{"compound": "Mg₃Si₂", "space_group": "#127", "system": "Al replacing Si (Al_Si), substitution level 1/16", "method": "r²SCAN", "D(E) averaged from about 0.4 eV below to about 0.4 eV above EF [states/eV per atom]": 0.252}
{"compound": "BaPt4In6", "space_group": "P-6m2", "system": "neutral In-on-Pt antisite (8-fold site), 33-atom cell", "method": "r2SCAN+SOC", "D(E) averaged from about 0.4 eV below to about 0.4 eV above EF [states/eV per atom]": 0.345}